With PBE, we obtain for the (100) surface of orthorhombic Ge2 Pb1 Si1 (space group Pmn2_1, No. 31) (thickness t = 10.5 Å) a theoretical energy gap of 0.00 eV. Calculations on P substituting for O in HAlO2 (space group Pa-3) (1 in 16) with PBE+D3 yield a total spin magnetic moment of the cell of 1 Bohr magnetons and a maximum site-projected spin moment of 0.795 Bohr magnetons. Calculations on trigonal zirconium molybdate (space group P-3m1, No. 164) with PBE+D3(BJ) yield a cell length a of 5.899 Å, a c of 5.851 Å, a calculated density of 3.872 g cm⁻³, an avg. NN distance rNN of 1.783 Å and a mean interlayer spacing ⟨d⟩ of 5.851 Å. In experiments on ZrMo2O8 (monoclinic, C2/c), the density is 4.771 g/cm³ (powder, X-ray density, X-ray diffraction). With PBE, we obtain for a neutral Na vacancy (site 2 of 2) in NaO (space group P-62m) (36-atom cell) a mean radial displacement of the defect's first coordination shell (positive outward) of 0.164 Å and a greatest distance moved by any host atom of 0.203 Å. With PBEsol, we obtain for Hg5Se4Te (space group I-4m2) a cell length a of 4.414 Å, a c of 30.90 Å, a calculated density of 7.981 g cm⁻³, an avg. NN distance rNN of 2.682 Å and a minimum nearest-neighbour distance of 2.667 Å. With PBE0@PBE, we obtain for an atomically thin sheet of hexagonal silicon carbide (space group P-6m2, No. 187) (4-layer-thick film) (remark: doubtful) a conduction band minimum below the vacuum level of 2.81 eV. When SiC (4H, P63mc) is measured, the electron affinity is 3.5 eV (300 K). With MS2, we obtain for a neutral vacant aluminum site (next to 1 As and 3 P) in triclinic Al3 As1 Ga3 P5 (space group P1, No. 1) (vs. pure elements, 24 atoms/cell) (remark: doubtful: it includes the strain energy of another functional's geometry) a defect formation enthalpy ΔHf of 5.12 eV. Calculations on silicon-site tin (site 1 of 2) in monoclinic Ge1 O8 Si3 (space group C2, No. 5) (1-in-6 replacement) with r²SCAN (remark: doubtful) yield a substitutional energy of 5.01 eV. Calculations on the (001) surface of rutile-type zirconia (thickness t = 8.2 Å) with HSE06@PBE yield an ionization potential of 6.42 eV. With PBEsol, we obtain for the (100) surface of monoclinic Hf1 N6 Ti5 (space group C2/m, No. 12) (thickness t = 4.5 Å) a workfunction of 3.37 eV. Calculations on hexagonal Ge2 Pd6 Si1 (space group P-6, No. 174) with PET-OMAD-S (machine-learned potential) yield a mean atomic volume of 14.5 A^3/atom. Calculations on the (001) surface of orthorhombic Hf1 N2 Ti1 (space group Pmmn, No. 59) (thickness t = 12.5 Å) with PBE yield an avg. NN distance rNN of 2.138 Å, a separation of the film's two opposite outermost atomic planes of 10.64 Å and a minimum nearest-neighbour distance of 2.058 Å. Calculations on the (11-20) surface of trigonal Mg1 O2 Zn1 (space group P3m1, No. 156) (thickness t = 6.5 Å) with LDA yield a conduction band minimum below the vacuum level of 3.94 eV. Calculations on a neutral vacant carbon site (site 2 of 2) in rhombohedral C3 Hf5 N2 (space group R-3m, No. 166) (vs. pure elements, 30 atoms/cell) with r²SCAN yield a defect formation enthalpy ΔHf of 1.78 eV. With PBEsol, we obtain for a (001) film of Mo (about 11 Å thick, with W for the outermost Mo) an avg. NN distance rNN of 2.654 Å, a vertical height h between the lowest and highest atoms of 9.101 Å and a dNN between a substituted site and the rest of the film of 2.614 Å. With TPSS, we obtain for In2Ga2AlSb2As3 (space group Cm) (remark: doubtful: it includes the strain energy of another functional's geometry) a formation energy of -0.21 eV per atom.